With r²SCAN, we obtain for the (110) surface of Sn4GeTe5 (I4) (13.9 Å film) an ionization energy of 4.6 eV.
Calculations on the (001) facet of VAlF₅ (Immm, #71) (film thickness 7.6 Å) with r²SCAN yield an ionization energy of 6.8 eV.